Within LDA, BaVI$_{4}$ [P2/m] (120° spiral magnetic order) is found to have a max. atomic spin moment m$_{s}$ of 2.737 Bohr magnetons and a total energy difference ΔE relative to the FM-initialised state of -2.590 meV per V atom.